DFT results

* WC (P-6m2, hexagonal), S(i) diffusion, S on the C site with that atom kicked out in the ground state, at the highest saddle point for 3D diffusion, where S has 3 W and 6 C neighbors: DFT-r2SCAN shortest sulfur-tungsten distance 2.06 Å, shortest sulfur-carbon distance 2.26 Å, S offset from the nearest ideal W position 1.68 Å, jump length λ of the sulfur atom 2.82 Å